DFT results

rock-salt zirconium nitride (Fm-3m), B_N defect, doped with 25% boron | r2SCAN | density of states within about 0.4 eV of the Fermi level 0.286 states/eV per atom
trigonal Pb2Ag5O6 (P-31m), N_O defect, doped with 16.7% nitrogen | PBE (remark: doubtful) | density of states within about 0.4 eV of the Fermi level 0.131 states/eV per atom
germanium | PBE+D3(BJ) | density of states within about 0.4 eV of the Fermi level 0.035 states/eV per atom
hexagonal Mo3W4N7 (P-6m2), Nb_Mo defect (site 2 of 2), doped with 11.1% niobium | BLYP | density of states within about 0.4 eV of the Fermi level 0.545 states/eV per atom
LiBi (P4/mmm), Zn substituting for Li, 25% Zn | LAK | density of states within about 0.4 eV of the Fermi level 0.343 states/eV per atom
orthorhombic ordered TiSi0.75Ge0.25 (Cmmm) | MS2 | density of states within about 0.4 eV of the Fermi level 0.541 states/eV per atom
hexagonal zirconium trichloride (P63/mcm), Ta_Zr defect, sublattice concentration 1/6 | vdW-DF (remark: doubtful) | density of states within about 0.4 eV of the Fermi level 0.384 states/eV per atom
trigonal AlGa2PSb2 (P3m1), Al_Sb^0 defect (next to 1 Al and 3 Ga), 24-atom supercell | PBEsol+D3 | density of states within about 0.4 eV of the Fermi level 0.203 states/eV per atom
trigonal CuNiSb2 (P-3m1), Cu_Ni^0 defect, 36-atom supercell | PBEsol | density of states within about 0.4 eV of the Fermi level 0.390 states/eV per atom
Mg6CrZnO8 (P4/mmm) | PBE | density of states within about 0.4 eV of the Fermi level 0.070 states/eV per atom | spin polarisation near the Fermi level 75.56 % | largest spin moment on one atom 3.542 μB
cubic Laves phase V2Hf | SCAN | density of states within about 0.4 eV of the Fermi level 2.056 states/eV per atom
Au5CuSn6 (R-3), neutral Au vacancy (site 3 of 3), 24-atom cell | PBEsol | density of states within about 0.4 eV of the Fermi level 0.363 states/eV per atom
Zr12MnNiTe4 (P-62m) | revPBE | density of states within about 0.4 eV of the Fermi level 0.789 states/eV per atom
Ag3Zn3Ga2 (Amm2), Al substituting for Zn (site 1 of 2), 1 in 12 | r2SCAN | density of states within about 0.4 eV of the Fermi level 0.239 states/eV per atom
monoclinic ordered W0.75Mo0.25STe (Pm), V_W^0 defect (next to 2 Mo, 1 S and 5 Te), 24-atom supercell | PBE+D3(BJ) (remark: doubtful) | density of states within about 0.4 eV of the Fermi level 0.394 states/eV per atom
Mo3B (Cmcm), N substituting for B, 1 in 6 | PBE | density of states within about 0.4 eV of the Fermi level 0.671 states/eV per atom
orthorhombic Cu4Pt (Immm), Pt_Cu^0 defect (next to 8 Cu and 4 Pt), 35-atom supercell | LDA | density of states within about 0.4 eV of the Fermi level 0.388 states/eV per atom
cubic Al2PtLi (Fm-3m), V_Al^0 defect, 32-atom supercell | revTPSS | density of states within about 0.4 eV of the Fermi level 0.279 states/eV per atom
L10 MnPt, Fe_Pt defect, sublattice concentration 1/16 | PBEsol (remark: not the ground state) | density of states within about 0.4 eV of the Fermi level 0.713 states/eV per atom | spin polarisation near the Fermi level -0.69 % | net spin moment of the cell 69.6 μB | largest spin moment on one atom 3.721 μB
trigonal Al2Ga4N5P (P3m1) | LDA | density of states within about 0.4 eV of the Fermi level 0.052 states/eV per atom
tetragonal Cu4KSe3 (P4/mmm), N_i^0 defect, 32-atom supercell | r2SCAN | density of states within about 0.4 eV of the Fermi level 0.392 states/eV per atom
monoclinic Sc3B5P8 (Pm) | PBEsol | density of states within about 0.4 eV of the Fermi level 0.271 states/eV per atom
Hf2S (P63/mmc), neutral S vacancy, 24-atom cell | PBE | density of states within about 0.4 eV of the Fermi level 0.478 states/eV per atom
tetragonal GaHf2Sb3 (P-4m2), Hg_Ga defect, sublattice concentration 1/4 | PBEsol | density of states within about 0.4 eV of the Fermi level 0.395 states/eV per atom
tetragonal RuTiSr2O6 (P4/mmm) | r2SCAN | density of states within about 0.4 eV of the Fermi level 0.365 states/eV per atom
orthorhombic WTa (Cmmm) | PBE | density of states within about 0.4 eV of the Fermi level 0.732 states/eV per atom
tetragonal CdPd5As (P4/mmm), Cd_i^0 defect, 28-atom supercell | r2SCAN | density of states within about 0.4 eV of the Fermi level 0.276 states/eV per atom
orthorhombic Mo7Ti (Cmmm), Nb_Ti defect, sublattice concentration 1/4 | r2SCAN | density of states within about 0.4 eV of the Fermi level 0.507 states/eV per atom
B2 SiCo, Pt_Co defect, sublattice concentration 1/16 | r2SCAN (remark: doubtful) | density of states within about 0.4 eV of the Fermi level 0.377 states/eV per atom | spin polarisation near the Fermi level -43.97 % | net spin moment of the cell 14.2 μB
cubic Sc3ThAs4 (Pm-3m) | r2SCAN | density of states within about 0.4 eV of the Fermi level 0.286 states/eV per atom
trigonal ordered Si0.5Ge0.25Sn0.25 (P3m1) | r2SCAN | density of states within about 0.4 eV of the Fermi level 0.050 states/eV per atom
orthorhombic VHf3N4 (Cmmm) | PBEsol | density of states within about 0.4 eV of the Fermi level 0.377 states/eV per atom | spin polarisation near the Fermi level 2.67 % | largest spin moment on one atom 0.896 μB